Crystal; Space group; Method; Computed direct gap Eg^dir [eV]; Computed band gap including spin-orbit coupling [eV]; Computed SOC-corrected minimum direct gap [eV]
YBiSe3; P21/m; hybrid DFT (HSE06); 1.96; 1.05; 1.28